First-principles data

CsCl-type VRu / LDA / density of states N(E) averaged over approximately E<sub>F</sub> ± 0.4 eV: 1.604 states/eV per atom
HfIrSn in F-43m / vdW-DF2 (remark: without LO-TO splitting) / highest-frequency Γ mode without LO–TO splitting: 134 cm⁻¹
Al<sub>4</sub>NAs<sub>2</sub>Sb in I-4 / r²SCAN / formation enthalpy: -0.56 eV/atom
ScPtPdIn in F-43m / PBEsol (remark: without LO-TO splitting) / highest-frequency Γ mode without LO–TO splitting: 219 cm⁻¹
GdScO2 in R-3m / r²SCAN / compression modulus: 119 GPa
W<sub>4</sub>MoAl in P4/mmm / HSE06 / formation enthalpy: 0.12 eV/atom
SnGe in P-6m2 / r²SCAN / lattice constant a: 4.316 angstrom / lattice parameter c: 7.138 angstrom / crystallographic density D<sub>x</sub>: 5.519 g/cc / mean distance to the closest neighbouring atom: 2.566 angstrom / average distance d<sub>avg</sub> from Ge to the 4 nearest atoms: 2.608 angstrom
1T-TiSe<sub>2</sub>, ε_[11-20] = +1.2%, uniaxial / r2SCAN+D3(BJ) / density of states N(E) averaged over approximately E<sub>F</sub> ± 0.2 eV: 0.225 states/eV per atom / average Fermi velocity: 3.135 10⁵ m/s / strain energy: 1.124 meV atom⁻¹ / uniaxial stress (tension positive): 1.317 GPa
Sn<sub>5</sub>Ge<sub>4</sub>Pb<sub>3</sub> in Cm / PET-OMat-S (machine-learned potential) / atomic volume: 33.9 A^3/atom
Mg<sub>4</sub>Se<sub>3</sub>O in P-43m / TM / atomic volume: 21.4 A^3/atom
MgIrGa in I4mm, +2% biaxial strain in the (001) plane, other dimensions held / r²SCAN (remark: doubtful) / maximum distance from Ga to its first-shell neighbors: 3.275 angstrom
ScSi<sub>2</sub> in I4<sub>1</sub>/amd, with the lattice vectors of YSi<sub>2</sub> / HSE06 / calculated energy gap: 0.00 eV
Y<sub>5</sub>InN<sub>6</sub> in P2/m / GW (G0W0@r2SCAN) / calculated energy gap: 1.28 eV
YInF<sub>6</sub> in Fm-3m / PBEsol / VRH shear modulus G: 32.39 GPa / Hill-averaged Young's modulus: 86.12 GPa / c<sub>11</sub>: 216.7 GPa / c<sub>12</sub>: 17.96 GPa / c<sub>44</sub>: 11.66 GPa
Ba<sub>2</sub>HgGe in Fm-3m / HSE06 (remark: doubtful) / calculated energy gap: 0.28 eV
Ca2Al3 in Immm / r²SCAN / calculated energy gap: 0.00 eV